{"compound": "[Ni(C10H8N2)(H2O)4]²⁺(aq)", "system": "octahedral, triplet, ligand bound by 2 ring N; ligand, in any protonation state: 2,2′-bipyridine", "method": "B3LYP-D4/C-PCM with 12 explicit outer waters", "average Ni–N bond distance to the ligand ring [Å]": 2.062, "average nickel–water bond length [Å]": 2.124, "number of hydrogen bonds donated to outer-sphere water molecules": 7, "number of HOH···solute hydrogen bonds from the outer waters": 3}
{"compound": "aqueous [Ni(C2H2N3)(H2O)5]⁺", "system": "octahedral, triplet, ligand bound by 1 ring N; ligand, in any protonation state: 1,2,3-triazole", "method": "B3LYP-D4/C-PCM with 12 explicit outer waters", "average Ni–N bond distance to the ligand ring [Å]": 2.045, "average nickel–water bond length [Å]": 2.118, "number of hydrogen bonds donated to outer-sphere water molecules": 8, "number of HOH···solute hydrogen bonds from the outer waters": 6}
{"compound": "[Ni(C3H4N2)(OH)(H2O)4]+ (solvent: water)", "system": "octahedral, triplet, ligand bound by 1 ring N, protonated at ring N; ligand, in any protonation state: pyrazole", "method": "B3LYP-D4/C-PCM with 12 explicit outer waters", "average Ni–N bond distance to the ligand ring [Å]": 2.079, "mean Ni–O(hydroxo) distance [Å]": 2.043, "average nickel–water bond length [Å]": 2.144, "number of hydrogen bonds donated to outer-sphere water molecules": 10, "number of HOH···solute hydrogen bonds from the outer waters": 5}